Computed values

Calculations on Cs2LiTlCl6 in Fm-3m, no. 225 with RS-DDH (remark: doubtful) yield a calculated largest spacing between adjacent energy levels near the Fermi level of 3.870 eV.
Calculations on Mg2HgZn3Te6 in P3m1, no. 156 with hybrid DFT (HSE06) yield a calculated largest spacing between adjacent energy levels near the Fermi level of 1.363 eV and a calculated energy of the lowest unoccupied state relative to the highest occupied state of 1.363 eV.
With DD-r2SCANH, we obtain for a neutral O vacancy (site 6 of 8) in HfSn3O8 in Cm (36-atom cell) a calculated largest spacing between adjacent energy levels near the Fermi level of 3.697 eV and a calculated energy of the lowest unoccupied state relative to the highest occupied state of 3.697 eV.
Calculations on S replacing O (S_O) (site 1 of 3) in LaScGeO5 in C2/c, no. 15 (3.33% S) with r2SCAN+rVV10 yield a calculated largest spacing between adjacent energy levels near the Fermi level of 3.137 eV and a calculated energy of the lowest unoccupied state relative to the highest occupied state of 3.137 eV.
With r2SCANh, we obtain for Hf replacing Bi (Hf_Bi) in Na2InBiI6 in R3, no. 146 (1 in 4) a calculated largest spacing between adjacent energy levels near the Fermi level of 1.634 eV, a total magnetization of the cell of 1 μ_B and a largest atomic spin magnetic moment of 0.691 μ_B.
With DFT (r2SCAN), we obtain for Cd replacing Cu (Cd_Cu) in Cu2CoGeS4 in I-42m, no. 121 (1 in 8) (remark: not the ground state) a calculated largest spacing between adjacent energy levels near the Fermi level of 0.240 eV and a calculated energy of the lowest unoccupied state relative to the highest occupied state of 0.000 eV.
Calculations on Re replacing Ni (Re_Ni) in Ba3NiO4 in R-3c, no. 167 (1 in 4) with hybrid DFT (HSE06) yield a calculated largest spacing between adjacent energy levels near the Fermi level of 0.911 eV, a calculated energy of the lowest unoccupied state relative to the highest occupied state of 0.842 eV, a total magnetization of the cell of 7 μ_B and a largest atomic spin magnetic moment of 1.553 μ_B.
Calculations on Pb replacing Sr (Pb_Sr) in SrAg2S2 in P-3m1, no. 164 (1 in 9) with DD-RSH-CAM yield a calculated largest spacing between adjacent energy levels near the Fermi level of 2.607 eV and a calculated energy of the lowest unoccupied state relative to the highest occupied state of 2.607 eV.
Calculations on neutral antisite Se on the S sublattice (Se_S) in ordered CdS0.5Se0.5 in I-42d, no. 122 (40-atom cell) with hybrid DFT (HSE06) yield a calculated largest spacing between adjacent energy levels near the Fermi level of 1.729 eV and a calculated energy of the lowest unoccupied state relative to the highest occupied state of 1.729 eV.
With hybrid DFT (HSE06), we obtain for Ga5AlSb6 in Pm, no. 6 a calculated largest spacing between adjacent energy levels near the Fermi level of 0.914 eV and a calculated energy of the lowest unoccupied state relative to the highest occupied state of 0.914 eV.
With HSE12s+SOC, we obtain for a neutral Sn vacancy (V_Sn) in MgTl2SnS4 in I-42m, no. 121 (32-atom cell) (remark: doubtful: the cell's symmetry or starting geometry may have kept it from a lower structure) a calculated largest spacing between adjacent energy levels near the Fermi level of 1.149 eV and a calculated energy of the lowest unoccupied state relative to the highest occupied state of 0.000 eV.
With DFT (PBEsol), we obtain for a neutral Te vacancy (V_Te) (next to 3 Au, 2 Ba and 1 La) in BaLaAuTe3 in P21/m, no. 11 (24-atom cell) a calculated largest spacing between adjacent energy levels near the Fermi level of 0.629 eV and a calculated energy of the lowest unoccupied state relative to the highest occupied state of 0.629 eV.
Calculations on I replacing Br (I_Br) in Cs2PoCl2Br4 in I4/mmm, no. 139 (1 in 16) with hybrid DFT (HSE06) yield a calculated largest spacing between adjacent energy levels near the Fermi level of 3.388 eV and a calculated energy of the lowest unoccupied state relative to the highest occupied state of 3.388 eV.
Calculations on MgBe2P2 in P-3m1, no. 164 with hybrid DFT (HSE06) yield a calculated largest spacing between adjacent energy levels near the Fermi level of 1.274 eV and a calculated energy of the lowest unoccupied state relative to the highest occupied state of 1.274 eV.
Calculations on Co replacing Cu (Co_Cu) in Cu3NbS3Se in R3m, no. 160 (1 in 12) with r2SCAN+rVV10 yield a calculated largest spacing between adjacent energy levels near the Fermi level of 1.457 eV and a calculated energy of the lowest unoccupied state relative to the highest occupied state of 1.457 eV.
With DFT (r2SCAN), we obtain for P replacing Se (P_Se) in ordered ZnSe0.25Te0.75 in P-43m, no. 215 (1 in 4) a calculated largest spacing between adjacent energy levels near the Fermi level of 1.627 eV and a calculated energy of the lowest unoccupied state relative to the highest occupied state of 0.000 eV.